First-principles data

* six-coordinate site of α-AlF<sub>3</sub>(01-12), reaction Al(C2H5)* + F* + C2H6(g) → Al(C2H5)2* + HF(g) at a top Al atom (originally bonded to 6 F), 1.92 nm² slab cell: ωB97M-V//r²SCAN+rVV10 (remark: not checked against measurements; a state may be metastable) reaction energy ΔE for taking up the ligand 3.39 eV
* unmodified (-111) face of monoclinic-phase ZrO<sub>2</sub>, reaction Zr(SCH3)3* + CH3SH(g) → Zr(SCH3)4* + H* (on O) at a top Zr atom (originally bonded to 6 O), 1.33 nm² slab cell: r²SCAN+rVV10 (remark: not checked against measurements; a state may be metastable) reaction energy ΔE for taking up the ligand -0.92 eV